Calculated properties

## Na₂ZnO₂ in I4/mmm
OFR2 results
remark: doubtful
hole conductivity effective mass (directional harmonic mean): 1.929 mₑ

## FeRhF₆ in R3̄
PBEsol results
conduction-band effective mass: 1.44 mₑ